Calculated properties

r2SCAN+U run on Mg₂Co₃O₈ (space group P6₃mc) finished: dNN(Co–O) = 1.82 angstrom, dNN(Mg–O) = 1.91 angstrom
r2SCAN+U run on Li₂CdFeF₆ (space group P1) finished: dNN(Li–F) = 1.90 angstrom, dNN(Fe–F) = 1.99 angstrom, dNN(Cd–F) = 2.17 angstrom
r2SCAN+rVV10 run on La₄IrTe₂S (space group P2/m) finished: dNN(La–Ir) = 2.86 angstrom, dNN(La–S) = 2.97 angstrom, dNN(La–Te) = 3.22 angstrom
r2SCAN meta-GGA run on ordered SrPt₂Sb₀.₅As₁.₅ (space group P4̄m2) finished: dNN(Pt–As) = 2.48 angstrom, dNN(Pt–Sb) = 2.64 angstrom, dNN(Sr–Pt) = 3.33 angstrom
r2SCAN meta-GGA run on Ba₅Sr₂Ca₂ (space group P3̄m1) finished: first-neighbor distance r(Ba–Ba) = 4.01 angstrom, dNN(Ba–Ca) = 4.04 angstrom, dNN(Sr–Ca) = 4.15 angstrom, dNN(Ba–Sr) = 4.22 angstrom
r2SCAN+U run on Li2NiO3 (space group C2/m) finished: dNN(Ni–O) = 1.87 angstrom, dNN(Li–O) = 1.98 angstrom
r2SCAN meta-GGA run on Ca₄Rh₈P₇ (space group P2₁/m) finished: dNN(Rh–P) = 2.26 angstrom, dNN(Ca–P) = 2.74 angstrom
r2SCAN meta-GGA run on La₆IrPd₂ (space group P2₁/c) finished: dNN(La–Ir) = 2.79 angstrom, dNN(La–Pd) = 2.97 angstrom
r2SCAN meta-GGA run on Mg₂PdSn (space group Pmmn) finished: dNN(Mg–Pd) = 2.91 angstrom, dNN(Mg–Sn) = 2.93 angstrom
r2SCAN meta-GGA run on Ba₃In₄Sn₂ (space group C2/m) finished: first-neighbor distance r(In–In) = 2.83 angstrom, dNN(In–Sn) = 2.88 angstrom, dNN(Ba–In) = 3.56 angstrom
r2SCAN meta-GGA run on BaLuF5 (space group C2/c) finished: dNN(Lu–F) = 2.19 angstrom, dNN(Ba–F) = 2.67 angstrom
r2SCAN meta-GGA run on Ni₁₄AlSi (space group P4/mmm) finished: first-neighbor distance r(Ni–Ni) = 2.45 angstrom, dNN(Ni–Si) = 2.46 angstrom, dNN(Ni–Al) = 2.47 angstrom
r2SCAN+U run on Sr3Co2TaO9 (space group C2) finished: dNN(Co–O) = 1.78 angstrom, dNN(Ta–O) = 1.93 angstrom, dNN(Sr–O) = 2.57 angstrom
r2SCAN+U run on CaMnO₃ (space group Cmcm) finished: dNN(Mn–O) = 1.90 angstrom, dNN(Ca–O) = 2.29 angstrom
r2SCAN meta-GGA run on Mn₃Rh₃Pt₂ (space group Cmmm) finished: dNN(Mn–Rh) = 2.66 angstrom, dNN(Mn–Pt) = 2.70 angstrom, dNN(Rh–Pt) = 2.70 angstrom
r2SCAN meta-GGA run on RbK₂PbF₈ (space group P2/m) finished: first-neighbor distance r(F–F) = 1.98 angstrom, dNN(Pb–F) = 2.07 angstrom, dNN(K–F) = 2.60 angstrom, dNN(Rb–F) = 2.84 angstrom
r2SCAN meta-GGA run on Na₂BaCd₂Sn₂ (space group R3̄m) finished: dNN(Cd–Sn) = 2.87 angstrom, dNN(Na–Cd) = 3.27 angstrom, dNN(Ba–Sn) = 3.72 angstrom
r2SCAN meta-GGA run on Ge2ON2 (space group Cc) finished: dNN(Ge–O) = 1.77 angstrom, dNN(Ge–N) = 1.82 angstrom
r2SCAN+U+rVV10 run on CuPt3O8 (space group R-3m) finished: dNN(Pt–O) = 1.99 angstrom, dNN(Cu–O) = 2.03 angstrom
r2SCAN meta-GGA run on half-Heusler YPdBi (space group F4̄3m) finished: dNN(Pd–Bi) = 2.90 angstrom, dNN(Y–Pd) = 2.90 angstrom
r2SCAN+rVV10 run on NaScGeTe₃ (space group P2₁/m) finished: dNN(Ge–Te) = 2.66 angstrom, dNN(Sc–Te) = 2.90 angstrom, dNN(Na–Te) = 3.16 angstrom
r2SCAN meta-GGA run on Nb2Cr3Fe (space group R-3m) finished: first-neighbor distance r(Cr–Cr) = 2.41 angstrom, dNN(Cr–Fe) = 2.48 angstrom, dNN(Nb–Fe) = 2.83 angstrom
r2SCAN+U run on Ba₄Y₂Cu₆NiO₁₅ (space group Cm) finished: dNN(Cu–O) = 1.82 angstrom, dNN(Ni–O) = 1.92 angstrom, dNN(Y–O) = 2.36 angstrom, dNN(Ba–O) = 2.73 angstrom
r2SCAN+rVV10 run on HgTc₂O₈ (space group P3̄m1) finished: dNN(Tc–O) = 1.69 angstrom, dNN(Hg–O) = 2.30 angstrom